Simulation summary

| Compound | Space group | Theory | Reflectivity (450 nm) [%] | Reflectivity (550 nm) [%] | Reflectivity (633 nm) [%] | Reflectivity (650 nm) [%] |
|---|---|---|---|---|---|---|
| HfIr4Zn2Ga | P4/mmm | DFT (r2SCAN) | 51 | 46 | 44 | 45 |